Calculated properties

r²SCAN ΔSCF on r²SCAN+rVV10 geometries gives a surface O atom (bonded to Si; accepting an H bond from F; 0.1 Å above the adsorbate-free surface's top heavy atom) beside reacted atomic F (turned into HF (with H from the slab, with no bond to the surface)) on α-cristobalite SiO2(101) with 4.9 single silanols per nm² (coverage 0.61 per nm²) (remark: its lab check passed, but had no case like this; other products may be lower; about the mean of a spin-split line) an O 1s CLS in the initial-state approximation, relative to the substrate peak of 1.90 eV. r²SCAN ΔSCF on r²SCAN+rVV10 geometries predicts that an O atom (bonded to Ru, and to Hf of the surface) of intact adsorbed RuO4 on aminated m-HfO2(001) with 3.8 bridging NH2/nm² and 3.8 bridging OH/nm² (θ = 0.95 nm⁻²) (remark: its lab check passed, but had no case like this; the surface is metastable, as it has a lower form) has an O 1s CLS in the initial-state approximation, relative to the substrate peak of 3.05 eV. r²SCAN ΔSCF on r²SCAN+rVV10 geometries predicts that a surface O atom (bonded to H and 2 La; 0.1 Å above the adsorbate-free surface's top heavy atom) beside the adsorbed product of the step O-Zr(NEtMe)3* + H2O → O-Zr(NEtMe)2(OH)* + HNEtMe (earlier: Zr(NEtMe)4 binds at O-H and loses NEtMe as HNEtMe) on hydroxylated (0001) slab of hexagonal La2O3 (OH coverage: 10.0 nm⁻²) (θ = 0.83 nm⁻²) (remark: its lab check passed, but had no case like this; one of several forms of this termination; the surface is metastable, as it has a lower form; the substrate's O line converged slowly; the product may have lower forms) has an O 1s CLS in the initial-state approximation, relative to the substrate peak of 0.91 eV.